Simulation summary

Ti6Ga2C in P4/mmm, +2% uniaxial strain along [001] by DFT-r2SCAN -> volume per atom 15.2 Å^3/atom